| Formula | Case | Functional | Remark | Core-level Mg 2p3/2 binding energy (from the vacuum level of the adsorbate-free surface, calibrated to one measured line) [eV] |
|---|---|---|---|---|
| bare MgO(100) | surface Mg atom (bonded to 5 O, and to F of the adsorbate; 0.3 Å above the adsorbate-free surface's top heavy atom) beside reacted XeF2 (split into Xe (with no bond to the surface) and 2 × F (on Mg)), coverage 0.71 per nm² | HSE06 ΔSCF on r2SCAN+rVV10 geometries | its lab check passed, but had no case like this; its calibration, in a metal, may not carry over; other products may be lower | 53.96 |